Calculated properties

Compound, Symmetry, System, Method, Remark, Result
F-terminated wurtzite ZnO(10-10) with 11.9 F/nm², -, "reaction Zn* + F* + Zn(C2H5)2(g) → Zn(C2H5)* + ZnF(C2H5)(g) at a top Zn atom (originally bonded to 4 F and 1 O), cell area 1.34 nm²", HSE06-D3(BJ)//r2SCAN+rVV10, "not checked against measurements; the surface is metastable, as it has a lower form", reaction energy of the ligand's uptake 0.29 eV
second transition state in the aqueous cleavage of the Si-O bond of Si(SiH3)3-OH (a cluster model of silicon) by F⁻, -, "3 further explicit waters, etchant at 1 mol/L, associative path; at this point: Si-O breaks and 2 H transfers", B3LYP-D4/C-PCM, -, Si-O bond distance (bond to the leaving group) 2.510 Å; magnitude of the imaginary frequency ν‡ 901 cm-1
amorphous In2O3, -, O atom (of those within 4 Å) whose 1s level changes most at interstitial H (charge -1), HSE06 on r2SCAN geometries, such values missed their lab check; a learned potential made the glass; some sites include a lasting rearrangement of the glass; most sites probably have a lower form, site-averaged magnitude of C_Q for ¹⁷O (16 sites) 3.43 MHz; 16-site minimum of the magnitude of C_Q = eQV_zz/h for O-17 1.56 MHz; largest absolute ¹⁷O NQCC (C_Q) of 16 oxygen sites 5.14 MHz; spread (1 s.d.) in the absolute value of the nuclear quadrupole coupling constant C_Q of ¹⁷O among 16 sites 1.20 MHz; size of the quadrupole coupling C_Q of ¹⁷O (mean over the 6 sites where it's bonded to 3 In) 4.72 MHz; size of the quadrupole coupling C_Q of ¹⁷O (mean over the 10 sites where it's bonded to 4 In) 2.65 MHz
diamond cubic Si, -, "Pt_i center, charge +1, spin 1/2, about C2h symmetry, nucleus: Si with 4 Si at 2.32 to 2.58 Å and 1 Pt at 2.39 Å, with the most spin, mean of 2 alike", HSE06, probably depends on the cell's size; the isotropic part lacks core polarization, isotropic hyperfine constant a(²⁹Si) -14.7 MHz; anisotropic ²⁹Si hyperfine constant b (A∥ = a + 2b) -14.8 MHz
amorphous indium zinc oxide with an atomic In:Zn ratio of 1:2, -, "Zn atom (neighbours O at 1.85, 1.97 and 1.99 Å; nearest metal Zn at 2.85 Å; 2.02 Å from the defect) at an O vacancy (charge +1; the missing O was bonded to 2 In and 2 Zn; nearest metals In at 1.8 Å, Zn at 2.0 Å, In at 2.6 Å, Zn at 3.0 Å and Zn at 3.0 Å)", HSE06 on r2SCAN geometries, a learned potential made the glass; this form is never the stable one in HSE06, s-orbital spin population in the atom's PAW sphere 0.023 electrons; p spin population ρp inside the atom's PAW sphere 0.033 electrons; spin-up minus spin-down d occupation in the atom's PAW sphere 0.010 electrons
"Si dangling bond with mixed back-bonding (two C, one N) near nitrided-SiO2-covered 4H-SiC(11-20)", -, "0.6 Å into the 4H-SiC from interface 1, total charge 0, reaction: Si-H + NH3 → Si-NH2 + H2", r2SCAN+rVV10 + transition-state theory with a kT/h prefactor, one path at one site in one model; a lower spin state wasn't relaxed; not checked against measurements, log10(kf/s⁻¹) with zero-point energy correction at 125 °C -30.4; log10(kf/s⁻¹) with zero-point energy correction at 400 °C -12.5; log10(k_rev/s⁻¹) with zero-point energy correction at 125 °C -41.7; log10(k_rev/s⁻¹) with zero-point energy correction at 400 °C -19.2
gas-phase dissociative ionization e⁻ + (SiMe2OMe)2O → CH3OSi(CH3)2OSi(CH3)2OCH2⁺ (rearranged) + H + 2 e⁻, -, "parent molecule: 1,3-dimethoxytetramethyldisiloxane", B2GP-PLYP-D3(BJ)//ωB97X-D3(BJ), not checked against measurements, thermochemical threshold at 0 K 9.74 eV
low-density amorphous InGaZnO4 (5.24 g/cm³), -, "O atom (neighbours Ga at 1.96 Å (which has 5 O), In at 2.07 Å (5 O), In at 2.08 Å (4 O); 3.39 Å from the defect) at an O vacancy (charge +1; the missing O was bonded to 2 In and 1 Ga; nearest metals In at 1.9 Å, In at 2.0 Å, Ga at 2.1 Å, Ga at 2.9 Å and In at 3.5 Å)", r2SCAN, not checked against measurements; a learned potential made the glass; this form is never the stable one in HSE06, ¹⁷O a_iso -63.4 MHz; ¹⁷O hyperfine principal value (smallest in magnitude) -52.3 MHz; ¹⁷O hyperfine coupling Ayy (intermediate-magnitude principal value) -52.7 MHz; principal ¹⁷O hyperfine coupling constant of largest magnitude -85.3 MHz
otherwise clean Ge(001)-2×1, -, "reaction C2H5* → H* + C2H4(g) (β-hydride elimination; the group's β H atom goes to a surface Ge atom that is two bonds from its site) at the two atoms of one dimer (Ge-C2H5 and Ge-H), 2.56 nm² cell", HSE06-D3(BJ)//r2SCAN+rVV10, not checked against measurements, "energy change of reaction, final state = separated products 2.10 eV; ΔE(ads. products), pre-desorption reaction energy 1.41 eV; desorption energy of the volatile product 0.69 eV"
(110) face of bare molybdenum, -, "ordered monolayer of the alkyne C12H5F17 (R-C≡CH → RCC* + ½ H2, R = 1H,1H,2H,2H-perfluorodecyl), surface density 2.38 molecules per nm², 1 in each cell", r2SCAN+rVV10 on rev-vdW-DF2 geometries, this kind of calculation missed its lab check; such changes were mostly too negative, work function shift relative to the uncoated surface -0.05 eV
bare tungsten(110), -, "tetrakis(dimethylamido)zirconium adsorbed on a full inhibitor layer of acetic acid (bound by AcOH → C2H3O2* + ½ H2; 7.4 per nm²), less one molecule per cell,, lateral cell area 1.48 nm², under 10 Pa of gas", transition-state theory on rev-vdW-DF2//r2SCAN+rVV10, not checked against measurements; with estimated vibrations, "log10 θeq of the intact molecule at 250 °C, neglecting reactions -11.5"
"hydroxylated ZrO2(-111) in the monoclinic phase, with 4.5 bridging OH/nm²", -, "reaction O-H* + HfCl4 → O-HfCl3* + HCl at a full inhibitor layer of butanal (bound by butanal + H* → C4H9O*; 3.0 per nm²), less one molecule per cell,, lateral cell area 1.33 nm², under 10 Pa of gas", transition-state theory on optB88-vdW//r2SCAN+rVV10, "not checked against measurements; from a constrained structure, not a true saddle; the true top may be higher; with estimated vibrations", "common logarithm of the net per-site reaction rate in s⁻¹ at 150 °C, competition from other reactions ignored 2.1; common logarithm of the net per-site reaction rate in s⁻¹ at 250 °C, competition from other reactions ignored 4.0; common logarithm of the net per-site reaction rate in s⁻¹ at 350 °C, competition from other reactions ignored 4.1"
"HF adsorbed on GaN(0001), with H on three in four of the top Ga atoms", -, "molecular adsorption, coverage 0.95 nm⁻²", r2SCAN+rVV10, the slab has an unscreened polarization field, sum of the net atomic Bader charges over the adsorbate -0.06 e; vacuum level shift upon adsorption -0.15 eV
non-crystalline HfO2 with 6.7 surface OH groups per square nanometer, -, "reaction [C6H5N]H* + HfCp(NMe2)3 → [C6H5N]Hf(C5H5)(NMe2)2* + HNMe2 (HfCp(NMe2)3 = (cyclopentadienyl)tris(dimethylamido)hafnium) at a full inhibitor layer of aniline (bound by aniline + OH* → C6H6N* + H2O; 4.2 per nm²), less one molecule per cell,, supercell area of 1.19 nm²", HSE06-D3(BJ)//r2SCAN+rVV10, not checked against measurements; one patch of a glass that a learned potential made; the separated products may be too high, ΔE_rxn (separated reactants → separated products) 0.00 eV
the reaction AlH(CH3)2* → Al(CH3)2* + H* on Al-terminated γ-TiAl(110), -, -, harmonic transition-state theory on RPBE//rev-vdW-DF2, further bonds break past the saddle, "log10 of the forward rate constant in s⁻¹ at 200 °C 12.9; log10 of the forward rate constant in s⁻¹ at 300 °C 13.0; log10 of the forward rate constant in s⁻¹ at 400 °C 13.0; log10 of the reverse rate constant in s⁻¹ at 300 °C, per site at unit coverages 10.0; log10 γ at 300 °C, γ = reaction probability per gas-surface collision 0.0"
reaction Ir(MeCp)(cod)* + O* → Ir(MeCp)* + cyclo[CH(O)CH2CH2CHCHCH2CH2CH]* on Ir(211), -, "cod: 1,5-cyclooctadiene", RPBE//rev-vdW-DF2, this method puts whole depositions too far uphill, reaction energy for separately adsorbed reactants and products -1.00 eV
α-cristobalite SiO2(101) slab with single (Q3) silanols at a coverage of 4.9 nm⁻², -, "N atom (in C6H18HfN3OZn; bonded to 2 C, Zn and Hf) of the adsorbed product of the step Zn-O-H* + Hf(NMe2)4 → Zn-O-Hf(NMe2)3* + HNMe2 (earlier: ZnMe2 binds at O-H and loses Me as CH4, then H2O replaces the grafted group's Me with OH, releasing CH4), coverage = 0.61/nm2", PBEsol ΔSCF on r2SCAN+rVV10 geometries, not checked against measurements; the product may have lower forms, N 1s core-electron binding energy shift (ΔCEBE) relative to N coordinated by 2 C and one Hf in the free TDMAH molecule 1.33 eV
clean TiN(100), -, "reaction RuO4 → RuO3* + O* at a full inhibitor layer of pyrrole (bound by pyrrole → C4H4N* + ½ H2; 3.9 per nm²), less one molecule per cell,, lateral cell area 1.78 nm², under 10 Pa of gas", transition-state theory on r2SCAN+rVV10, "not checked against measurements; an unconfirmed saddle; other bonds change too; the inhibitors move aside, over an unknown barrier; with estimated vibrations", "common logarithm of the net per-site reaction rate in s⁻¹ at 150 °C, competition from other reactions ignored 4.3; common logarithm of the net per-site reaction rate in s⁻¹ at 250 °C, competition from other reactions ignored 4.3; common logarithm of the net per-site reaction rate in s⁻¹ at 350 °C, competition from other reactions ignored 4.2"
gaseous ZnEt2(thf), -, name: diethyl(tetrahydrofuran)zinc, B2GP-PLYP-D3(BJ)//ωB97X-D3(BJ), not checked against measurements; the ion is at best metastable; a dipole-bound anion wouldn't show in this basis, AEA (anion consists of loosely bound fragments) -0.56 eV
gas-phase reaction [La(vinyl)3]2 → 2 La(vinyl)3, -, -, ωB97M-V//PBE0-D3(BJ), not checked against measurements, "enthalpy change of dissociation at 298 K 192.7 kJ/mol; ΔG (298 K, 1 bar) 130 kJ/mol; ΔG (500 K, 1 bar) 88 kJ/mol; ΔG (700 K, 1 bar) 47 kJ/mol"
"Ru monomer at an A step (square microfacet) on Ru(0001), with Cu at every third edge site", -, -, PBEsol, the same calculation in r2SCAN+rVV10 missed its lab check on metal adatoms; the added element's arrangement is assumed, "adsorption energy at the step foot, relative to the free atom (negative = bound) -7.390 eV"
Sc(acac)2 adsorbed on Al/Sc-terminated Al3Sc(111), -, acac: acetylacetonate, rev-vdW-DF2, -, Bader net charge Q_ads -2.46 e; ΔΦ upon adsorption (1 adsorbate per 2.03 nm²) -0.50 eV; maximum harmonic vibrational wavenumber of the adsorbate 3058 cm-1
Zr5AgSb3, "P63/mcm, hexagonal", -, r2SCAN, -, lattice parameter a 8.708 Å; c 5.880 Å
missing oxygen atom in amorphous In-Ga oxide with an In-to-Ga atomic ratio of 2:1, -, "simulation cell of 180 atoms, sample ID 5", HSE06 (relaxed in HSE06) + transition-state theory with r2SCAN prefactors, a learned potential made the glass; not checked against measurements; corrected for the glass's own relaxation, "log10(D [cm²/s]) (q = +2, T = 100 °C) -16.4; log10(D [cm²/s]) (q = +2, T = 200 °C) -13.4; log10(D [cm²/s]) (q = +2, T = 300 °C) -11.5; log10(D [cm²/s]) (q = +2, T = 400 °C) -10.1"
wurtzite Al0.75Sc0.25N with Be on 8.33% of the cation sites and O on 8.33% of the anion sites, -, "stress-free, one quasi-random Al32Sc12Be4N44O4 cell", r2SCAN, not checked against measurements, lattice parameter a 3.221 Å; lattice parameter c 4.964 Å
orthorhombic Pca2_1 Hf0.5Zr0.5O2:Y (6.25% of cation sites) with compensating vacancies on 1.56% and additional uncompensated vacancies on 1.56% of the O sites, -, "no applied stress, Hf15Zr15Y2O62 quasirandom supercell (one configuration), homogeneous reversal via polar-spacer layer interchange", LDA, not checked against measurements; an electronic state is unsure, polarization switching barrier 39.5 meV per formula unit; E_reversed − E_initial (dopants fixed in place) 15.5 meV per formula unit; Ps = ΔP/2 along the c axis 48.3 μC cm⁻²
an N dangling bond (backed by two Si) near the interface of Si3N4 on Si(001), -, "0.0 Å into the Si from interface 2, total charge +1, reaction: among the atoms of N-H + H in a bond of the channel, a step that breaks Si-H and Si-H and forms Si-Si and N-H", r2SCAN, one path at one site in one model; a more direct path may be much lower; the reactants have a lower arrangement; the same calculation in HSE06 missed its lab check, Ea (forward) 0.49 eV
gaseous Rh(PF3)3, -, name: tris(trifluorophosphine)rhodium, ωB97M-V//ωB97X-D3(BJ), -, proportion of Rh 4d character in the vertically ionised molecular orbital 43 %; proportion of P 3p character in the vertically ionised molecular orbital 19 %; proportion of P 3s character in the vertically ionised molecular orbital 19 %; proportion of F 2p character in the vertically ionised molecular orbital 9 %; fraction of the orbital vacated by vertical ionization not spanned by the occupied free-atom shells 7 %; root-mean-square radius of the orbital emptied on vertical ionisation 1.8 Å
aqueous [Cu(C2H8N2)(H2O)3]²⁺ ion, -, "square pyramidal, doublet, ligand bound by 2 amine N; ligand, in any protonation state: ethylenediamine", B3LYP-D4/C-PCM with no outer waters, -, shortest bond length from Cu to the ligand's amine N 2.013 Å; longest bond length from Cu to the ligand's amine N 2.023 Å; shortest Cu–OH2 bond length 2.039 Å; Cu–H2O bond length (max) 2.278 Å
an isolated pair of neutral Cs and Re atoms, -, "lowest electronic state found, positive if the Re end is positive", scalar-relativistic r2SCAN, -, dipole at 0.4 Å internuclear separation 0.45 D; dipole at 0.45 Å internuclear separation 0.15 D; dipole at 0.5 Å internuclear separation -0.18 D; dipole at 0.6 Å internuclear separation -4.23 D; dipole at 0.7 Å internuclear separation -4.22 D; dipole at 0.8 Å internuclear separation -5.65 D
elementary step CH2NH2* + * → CH2NH* + H* on Ni(111), -, -, RPBE//rev-vdW-DF2, -, activation energy from the adsorbed reactant 1.26 eV
P-4m2 Si3Ge with 7.5×10²⁰ Te atoms/cm³ occupying 2.08% of the Si positions, -, "ordered alloy, periodic array of neutral dopants, site beside 2 Si and 2 Ge, at the undoped r2SCAN lattice, a competing form, moved to the site beside 4 Si, site symmetry -42m", r2SCAN, not checked against measurements, energy relative to the preferred form with site symmetry mm2 0.22 eV; mean NN distance dNN of Te 2.655 Å; deviation of the tellurium position from the ideal site 0.00 Å